DFT results

Calculations on rubidium lithium plutonium chloride (RbLiPuCl$_{6}$) (P-31c) with r²SCAN+rVV10 shifted to the HSE06 gap yield an onset of direct absorption at 1 per μm of 2.94 eV, a theoretical onset above band gap of 0.03 eV, an onset of direct absorption at 10 per μm of 4.12 eV, a direct absorption at 589 nm of 0.00 per μm and an efficiency of an ideal solar cell 0.5 μm thick by direct absorption of 3.7 %. Calculations on Cs2KLuF6 (I4/m) with r²SCAN shifted to the HSE06 gap yield an onset of direct absorption at 1 per μm of 8.79 eV, a theoretical onset above band gap of 0.26 eV, an onset of direct absorption at 10 per μm of 10.42 eV, a direct absorption at 589 nm of 0.00 per μm and an efficiency of an ideal solar cell 0.5 μm thick by direct absorption of 0.0 %. Calculations on Li8OBr3Cl3 (R-3m) with r²SCAN shifted to the HSE06 gap yield an onset of direct absorption at 1 per μm of 5.84 eV, a theoretical onset above band gap of 0.29 eV, an onset of direct absorption at 10 per μm of 7.38 eV, a direct absorption at 589 nm of 0.00 per μm and an efficiency of an ideal solar cell 0.5 μm thick by direct absorption of 0.0 %. With r²SCAN+rVV10 shifted to the HSE06 gap, we obtain for H6TeO6 (P21/c) an onset of direct absorption at 1 per μm of 6.06 eV, a theoretical onset above band gap of 0.55 eV, an onset of direct absorption at 10 per μm of 6.57 eV, a direct absorption at 589 nm of 0.00 per μm and an efficiency of an ideal solar cell 0.5 μm thick by direct absorption of 0.0 %. Calculations on C$_{23}$H$_{29}$O$_{4}$P (P1) with r²SCAN+rVV10 shifted to the HSE06 gap yield an onset of direct absorption at 1 per μm of 5.29 eV, a theoretical onset above band gap of 0.04 eV, an onset of direct absorption at 10 per μm of 5.44 eV, a direct absorption at 589 nm of 0.00 per μm and an efficiency of an ideal solar cell 0.5 μm thick by direct absorption of 0.0 %. With r²SCAN+rVV10 shifted to the HSE06 gap, we obtain for C12H10Eu2O16 (P-1) an onset of direct absorption at 1 per μm of 2.78 eV, a theoretical onset above band gap of 0.03 eV, an onset of direct absorption at 10 per μm of 2.95 eV, a direct absorption at 589 nm of 0.00 per μm and an efficiency of an ideal solar cell 0.5 μm thick by direct absorption of 7.1 %. Calculations on cesium cerium selenide (CsCeSe$_{2}$) (P6$_{3}$/mmc) with r²SCAN+rVV10 shifted to the HSE06 gap yield an onset of direct absorption at 1 per μm of 2.82 eV, an onset of direct absorption at 10 per μm of 4.69 eV and a direct absorption at 589 nm of 0.00 per μm. Calculations on BaGa$_{2}$Ge$_{2}$O$_{8}$ (C2/c) with r²SCAN shifted to the HSE06 gap yield an onset of direct absorption at 1 per μm of 5.55 eV, a theoretical onset above band gap of 0.22 eV, an onset of direct absorption at 10 per μm of 6.11 eV, a direct absorption at 589 nm of 0.00 per μm and an efficiency of an ideal solar cell 0.5 μm thick by direct absorption of 0.0 %.